DFT results

We ran r2SCAN+SOC on a neutral Ge-on-Si antisite (next to 1 Mo, 5 Si and 4 W) in W2MoGeSi5 (Cm) (27-atom cell, from the pure elements) (remark: doubtful: it includes the strain energy of another functional's geometry) and found that its E_form is 0.7 eV.